Calculated properties

crystal & case & theory & remark & out-of-plane IR intensity per cell [km/mol] \\
\hline
trimethylsilylated amorphous SiO$_{2}$ (2.1 OSiMe3 nm⁻², 2.1 OH nm⁻²) & band of the antisymmetric Si-O stretch of OH bonded to Si (one mode per cell), lateral cell size 1.5 nm² & rev-vdW-DF2 & not checked against measurements; one small patch, and a learned potential made the glass & 4.7 \\